DFT results

PBE+D3(BJ) gives Hf2ZrSe6 (P-3m1, trigonal) (+2.4% equibiaxial strain in (0001)) a volume of 25.2 Å³/atom.
SevenNet-0 (machine-learned potential) gives CaLa2Cu2O6 (I4/mmm) an elastic constant C44 of 19.37 GPa, a Poisson's ratio (Hill average) of 0.350, a longitudinal speed of sound in a polycrystal of 5.418 km/s, a transverse speed of sound in a polycrystal of 2.603 km/s and an elastic Debye temperature of 370.0 K.